Compound, Space group, Case, Method, Remark, Result
surface reaction SiHI₂* → SiI₂* + H* on the Ni-terminated δ-Ni₂Si(100) surface (axes b < a < c), -, -, rev-vdW-DF2, not checked against measurements; a bond is so stretched that an adsorbate may be little more than its pieces, reaction energy (each species adsorbed separately) -0.02 eV
monoclinic (P21/c) ZrO2 with Sn on 37.5% of the cation sites, -, "stress-free, one quasi-random Zr20Sn12O64 cell", HSE06 on r²SCAN+rVV10 geometries, not checked against measurements; the monoclinic phase is strongly distorted, calculated band gap (counting any defect levels) 4.91 eV
"wurtzite AlN alloyed with Mg and Ti at 16.7% and 16.7% of the cation sites, respectively", -, "(0001) film, +2% biaxial strain, one Al₃₂Mg₈Ti₈N₄₈ SQS", r2SCAN, not checked against measurements, lattice constant a 3.253 Å; lattice constant c 4.915 Å
hexagonal TaN (tantalum(III) nitride), P6̄m2, substitutional tungsten on the tantalum site, r2SCAN, not checked against measurements, solution energy (against bulk W and bulk Ta) 1.78 eV
[IrCl(H₂O)₅]²⁺(aq), -, "octahedral structure, 2S + 1 = 1", ωB97M-V/SMD//B3LYP-D4 with no outer waters, a structure keeps a stray imaginary mode, HOMO energy -9.918 eV; LUMO energy (may be a diffuse state) 0.252 eV; continuum solvation energy -992.8 kJ/mol; dipole moment (about the center of mass) 10.27 D
"Si(110), with one H on each top Si atom", -, "reaction Si-H* + SiHCl3 → Si-Cl* + SiH2Cl2, 1.25 nm² cell", r²SCAN+rVV10, not checked against measurements, reaction energy (from the separated reactants to the adsorbed products) -0.23 eV; reaction energy (from the separated reactants to the separated products) 0.04 eV; desorption energy of the gaseous product 0.27 eV
"fluorinated bixbyite In2O3(111), with 3.4 F per nm²", -, "ligand transfer F* + SiHCl(CH3)2 → Cl* + SiHF(CH3)2, which hands Cl to a top In atom (originally bonded to 3 O and 3 F), 1.78 nm² cell", RPBE//r²SCAN+rVV10, r2SCAN+rVV10 missed its lab check on barriers, "activation barrier (from the adsorbed state) 1.05 eV; transition-state energy (relative to the separated reactants) 1.42 eV; reverse barrier (from the adsorbed products) 1.65 eV; overall barrier (largest rise from any state to a later one, desorption included) 1.42 eV"
gas-phase reaction [Sc(OSiMe3)3]2 → 2 Sc(OSiMe3)3, -, -, a collision-limit estimate on r²SCAN-D4//PBE0-D3(BJ), not checked against measurements, log10 of an upper bound on the high-pressure rate constant in s⁻¹ (200 °C) -7.1; log10 of an upper bound on the high-pressure rate constant in s⁻¹ (300 °C) -1.4; log10 of an upper bound on the high-pressure rate constant in s⁻¹ (400 °C) 2.6
a-TiO₂ (4.1 OH/nm²), -, "reaction O-H* + HfCl4 → O-HfCl3* + HCl at a full inhibitor layer of acetic acid (bound by AcOH + OH* → C2H3O2* + H2O; 4.1 per nm²), less one molecule per cell,, 1.46 nm² supercell", r²SCAN+rVV10, one patch of a glass that a learned potential made, reacting H-Cl distance at the transition state 1.46 Å; reacting Hf-O distance at the transition state 1.97 Å; reacting O-H distance at the transition state 1.32 Å; reacting Hf-Cl distance at the transition state 3.05 Å
reorganized amorphous Si₃N₄ surface with NH₂ and NH terminations after displacement of 1.7 NH₂ nm⁻² by Br, -, "reaction NH2(surface) + HBr(g) → Br(surface) + NH3(g), 1.16 nm² surface cell", r²SCAN+rVV10, not checked against measurements; its edge-sharing tetrahedra may be unusually reactive; one patch of a glass that a learned potential made, mean reaction energy (from zero up to this coverage) -0.45 eV; mean reaction energy (from 0.9 per nm² up to this coverage) -0.39 eV
reaction Mo(N(CH3)2)4(g) + 2 N2H4(g) → Mo(s) + 8 HCN(g) + 12 H2(g), -, -, RPBE//rev-vdW-DF2, "this method missed its lab check, putting depositions too far uphill", electronic reaction energy 10.65 eV; reaction free energy with each gas at 1 bar (200 °C) -3.52 eV; reaction free energy with each gas at 1 bar (300 °C) -5.83 eV; reaction free energy with each gas at 1 bar (400 °C) -8.18 eV
"free-standing HfO₂ slab (parent phase: antipolar orthorhombic Pbca, orientation: (100), cation layers: 6)", -, "bare slab, Miller indices for a 10.0 × 5.2 × 5.0 Å cell", one-shot HSE06 on r²SCAN+rVV10 orbitals and geometries, not checked against measurements, surface energy (mean of both faces) 1.96 J/m2; energy relative to the bulk monoclinic (P21/c) phase 592.4 meV per cation; energy of the crystal that it was cut from relative to the bulk monoclinic (P21/c) phase 56.9 meV per cation
"wurtzite AlN with Sc on 16.7% of the cation sites, with the dopants filling adjacent basal planes in turn", -, "stress-free, Al40Sc8N48 cell, uniform polarization reversal through the layered hexagonal structure", LDA, not checked against measurements, "switching barrier 125.1 meV per formula unit; energy of the reversed state relative to the start, with the dopants left in place -0.2 meV per formula unit"
monoclinic InGaZnO₄ (indium gallium zinc oxide), P2/m, "gallium self-interstitial, ordered cation arrangement, net magnetization 1 μB (q = +2), 0 μB (q = +1), local-minimum rather than ground-state structure for q = +1", HISS, one charge is never the lowest (negative U); the same atoms are lower as another defect; such values missed their lab check, "relaxation energy (charge +2, from the geometry of charge +1) 1.14 eV; Huang Rhys factor (charge +2, from the geometry of charge +1) 23; effective phonon energy (charge +2, along the +2/+1 configuration coordinate) 45 meV; relaxation energy (charge +1, from the geometry of charge +2) 0.85 eV; Huang Rhys factor (charge +1, from the geometry of charge +2) 18; effective phonon energy (charge +1, along the +2/+1 configuration coordinate) 42 meV"
amorphous Ta2O5 with 4.7 OH per nm², -, "reaction [C2H3O2]H* + Hf(NMe2)4 → [C2H3O2]Hf(NMe2)3* + HNMe2 (Hf(NMe2)4 = tetrakis(dimethylamido)hafnium) at a full inhibitor layer of acetic acid (bound by AcOH + OH* → C2H3O2* + H2O; 3.9 per nm²), 1.27 nm² cell", rev-vdW-DF2//r²SCAN+rVV10, not checked against measurements; one patch of a glass that a learned potential made; the slab has a lower form, reaction energy (from the separated reactants to the adsorbed products) -2.41 eV; reaction energy (from the separated reactants to the separated products) -1.78 eV
Mo(HN(CH3)2)(N(CH3)2)3N adsorbed on Mo/N-terminated β-Mo2N(001), -, -, rev-vdW-DF2, "some starts fell apart, so it may be short-lived", net Bader charge on the adsorbate -1.14 e; work function change on adsorption (one adsorbate per 1.62 nm²) -1.29 eV; highest harmonic wavenumber of the adsorbate 3337 cm-1